PdPtMn₂ (space group Pmmm, orthorhombic), under uniaxial strain of +3.6% in the [100] direction
functional: PBEsol
net magnetization: 0.00 Bohr magnetons per atom

Pt2Ni2GeSi3 (space group Pm), -0.75% uniaxial strain along [100]
functional: WC
near-Fermi-level density of states (DOS, window half-width ≈ 0.2 eV): 0.264 states/eV per atom